First-principles data

KEuF₄ (space group Pnma, #62) by r2SCAN => shortest Eu–F bond length 2.25 angstrom, shortest K–F bond length 2.59 angstrom
CaAgAu2Zn2 (space group P-3m1) by r2SCAN => shortest Au–Zn bond length 2.59 angstrom, shortest Ag–Zn bond length 2.87 angstrom, shortest Ca–Au bond length 3.17 angstrom
La₃MnInS₇ (space group P6₃, #173) by r2SCAN => mean Bader charge on lanthanum atoms 1.96 e, mean Bader charge on manganese atoms 1.22 e, mean Bader charge on indium atoms 1.33 e, mean Bader charge on sulfur atoms -1.20 e
Y₂AuGa₈ (space group P4/mmm, #123) by r2SCAN => L* (CIELAB colour) 86, color coordinate a* -1, CIELAB b* 0.00, colour coordinate C* (CIELAB) 1
Tl₃CdPu₂S₆ (space group C2/m, #12) by r²SCAN+rVV10 => mean Bader charge on thallium atoms 0.60 e, mean Bader charge on cadmium atoms 1.01 e, mean Bader charge on plutonium atoms 1.90 e, mean Bader charge on sulfur atoms -1.10 e
Na4FeCl6F (space group F-43m) by r²SCAN+U+rVV10 => mean local plus induced spin moment per Fe atom 5 μ_B
Sc₃Ag₉Zn₂ (space group Immm, #71) by r2SCAN => L* (CIELAB colour) 80, color coordinate a* 4, CIELAB b* 8, colour coordinate C* (CIELAB) 9
AgSb₄ (space group P2₁/c, #14), Mössbauer hyperfine parameters of 121Sb by r²SCAN+rVV10 => average Mössbauer isomer shift (IS) referenced to InSb -2.15 mm/s
Ti₃NbZn (space group C2/m, #12) by r2SCAN => rigidity modulus 37.4 GPa, E-modulus 101 GPa, Poisson's ratio ν 0.35, volumetric mass density 5.97 g/cc, K 109 GPa, universal anisotropy index A^U 1.1
Cu₃MgScSe₄ (space group P-43m, #215) by r2SCAN => incompressibility 63 GPa
Ra₂ScPuO₆ (space group Fm-3m, #225) by r²SCAN+U => mean Bader charge on radium atoms 1.61 e, mean Bader charge on scandium atoms 2.10 e, mean Bader charge on plutonium atoms 2.55 e, mean Bader charge on oxygen atoms -1.31 e
Rh2FeSn (space group I4/mmm) by r2SCAN => logarithmic derivative of the magnetic moment with respect to volume 0.28, K 200 GPa
Rb₃Pm₂DyTe₆ (space group C2/m, #12) by r²SCAN+rVV10 (remark: 4f levels left out) => E above hull 1 meV per atom, volumetric mass density 5.40 g/cc, E_form (SOC) -1.649 eV atom⁻¹
Ba2Eu2BiAsO (space group I4mm) by r²SCAN+rVV10 => V/N 30.4 Å^3/atom
Ti2Fe2Ru2GaAl (space group P-4m2) by r2SCAN => 3d orbital population per Ti atom (occupied states) 2.8, titanium 3d band centre (filled states only, Fermi level at zero) -2.29 eV, 3d orbital population per Fe atom (occupied states) 6.8, iron 3d band centre (filled states only, Fermi level at zero) -2.20 eV, 4d orbital population per Ru atom (occupied states) 7.5, ruthenium 4d band centre (filled states only, Fermi level at zero) -2.68 eV
VMn5Ga2 (space group I4/mmm) by r2SCAN => total magnetic moment per atom 1.00 μB/atom